Computed values

At the ωB97X-D3(BJ) level, the reactant adduct of the vapor-phase abstraction step AlH(CH3)2 + OH → AlH(CH2)(CH3) + H2O (total electron spin 1/2) shows a C-H internuclear distance for the bond broken in going from reactants to products of 1.09 Å, a C–H Mayer BO (bond cleaved in the reaction) of 0.95, a distance between the O and H atoms that become bonded in the reaction of 3.11 Å and a MBO of the O–H bond that forms in the reaction of 0.00.

According to r2SCAN+rVV10, the reaction [C2H3O2]* + Ru(acac)3 → acac* + [C2H3O2]Ru(acac)2 (Ru(acac)3 = tris(acetylacetonato)ruthenium) at a full inhibitor layer of acetic acid (bound by AcOH + NH2* → C2H3O2* + NH3; 4.3 per nm²) on a-Si3N4 surface bearing 4.3 NH2 groups and 4.3 NH groups per nm² (lateral cell area: 1.16 nm²) (remark: not checked against measurements; crowded by its periodic images; from a constrained structure, not a true saddle; its edge-sharing tetrahedra may be unusually reactive; one patch of a glass that a learned potential made; the slab has a lower form) has an activation barrier from the adsorbed state of 4.08 eV.

According to DD-r2SCAN, a Pt atom occupying a Hf lattice site (PtHf) in HfZrO4 (hafnium zirconium oxide) (Pc) (net magnetization 1 μB (q = -5), 0 μB (q = -6)) (remark: it has rearranged away from the named sites; one charge is never the lowest (negative U); an unsure charge correction; such barriers missed their lab check, and real ones can be far lower) has an E_b,n (classical, CC diagram, q = -5 before capture) of 0.09 eV and an E_b (Marcus), electron capture, q = -5 of 0.09 eV.

At the a mean-field microkinetic model on rev-vdW-DF2 (worse than guessing on published processes) level, thermal ALD of WSi2 on Si-terminated tetragonal WSi2(112) from WCl6, then SiCl4, then H2 (doses: 10 Pa for 2 s then 100 Pa for 10 s then 100 Pa for 10 s, with 5 s purges) (remark: this model missed its lab check; some by-products' volatility is assumed; saturation is unsure, as dense layers rebuild the surface; no growth of WSi2; that may be false, as this functional puts deposition too far uphill) shows a net areal density of Si atoms added per cycle at 300 °C of -0.027 atoms/nm² and a net areal density of W atoms added per cycle at 300 °C of -0.012 atoms/nm².

At the optB88-vdW//r2SCAN+rVV10 level, the reaction OH* + BuNH2 → C4H10N* + H2O (BuNH2 = butylamine) on amorphous SiO2 with 4.1×10¹⁴ OH/cm² (lateral cell area: 1.45 nm²) (remark: not checked against measurements; one patch of a glass that a learned potential made; the slab has a lower form) shows a reaction energy from the separated reactants to the separated products of 0.15 eV and a ΔE, separated reactants → separated products, annealed surface of -0.06 eV.

According to scalar-relativistic PBE0, a free pair of neutral arsenic and rhenium atoms (lowest state found, referenced to the free atoms) (remark: not checked against measurements; lacks spin-orbit coupling, which matters here) has an interaction energy at a separation of 1.6 Å of 9.335 eV, an interaction energy at a separation of 1.8 Å of 0.852 eV, an interaction energy at a separation of 2 Å of -2.039 eV and an interaction energy at a separation of 2.2 Å of -2.530 eV.

According to ωB97M-V//ωB97X-D3(BJ), the gas-phase dissociative ionization e⁻ + Ir(hfac)(CO) → Ir(CO) + hfac⁺ (rearranged) + 2 e⁻ (hfac: hexafluoroacetylacetonato) (remark: not checked against measurements) has a reaction threshold energy from thermochemistry at 0 K of 13.65 eV.

According to optB88-vdW//r2SCAN+rVV10, the reaction Hf(NMe2)4 → C8H23HfN4* + H* (by C-H scission; Hf(NMe2)4 = tetrakis(dimethylamido)hafnium) at a full inhibitor layer of CF3COOH (bound by CF3COOH → C2O2F3* + ½ H2; 6.3 per nm²), less one molecule per cell, on bare Ru(0001) (1.57 nm² cell) (remark: not checked against measurements; the adsorbed precursor is ionized, so this holds only at about one per cell) has an activation barrier from the adsorbed state of 1.25 eV.

At the B3LYP-D4/C-PCM level, the intermediate in the aqueous cleavage of the Si-O bond of Si(CH3)(OH)2-OSiH3 (a cluster model of a low-k organosilicate) by NH3 (3 further explicit waters, etchant at 1 mol/L, associative path; at this point: adduct) shows a r(Si–O_leaving) of 1.758 Å, a Si–N distance to the incoming group of 2.038 Å and an entering group–reaction centre–leaving group bond angle of 171 deg.

According to HSE06 on r2SCAN geometries, an O atom (bonded to 2 In and 2 Ga; 3.59 Å from the defect) at an O vacancy holding one H (charge +1; as H on metal; the missing O was bonded to 3 In and 1 Ga; nearest metals In at 2.1 Å, Ga at 2.1 Å, In at 2.4 Å, In at 2.6 Å and In at 3.3 Å) in indium gallium oxide (amorphous, 2 In per 1 Ga) (remark: such values missed their lab check; a learned potential made the glass) has a nuclear quadrupole coupling constant C_Q of ¹⁷O of 3.93 MHz.

According to HISS, a germanium dangling bond back-bonded to three germanium atoms near the interface of GeO2 with Ge(001) (d_int = 1.5 Å (in Ge, from interface #2)) (remark: one site in one model; one charge is only metastable; the same calculation in HSE06 failed its lab check on Si and SiC) has an energy of the +1/0 charge transition level above the valence-band maximum of germanium of -0.43 eV.

At the HISS level, V_O near the Al2O3/Al0.25Ga0.75N(0001) interface (Al2O3/Al0.25Ga0.75N interface #2 (N-polar, (000-1)), 2.9 Å on the amorphous Al2O3 side, bonded to 3 Al, E_F at the valence-band top of Al0.25Ga0.75N, O2 molecules as reference) (remark: one site in one model; includes a wider rearrangement of the stack; a lower structure may be missing; not checked against measurements) shows an E_f (q = +2) of 1.42 eV.